compound & space group & case & functional & remark & ³³S nuclear quadrupole coupling constant [MHz] \\
\hline
α-quartz SiO2 & P3221 & S on O's site next to a vacancy of Si, charge +1, spin 1/2, about C1 symmetry, nucleus: S with 2 O at 1.57 to 1.59 Å, part of the defect and with the most spin & PBEsol on HSE06 geometries & this charge is never the stable one; the sign means little, as η is near 1 & 36.6 \\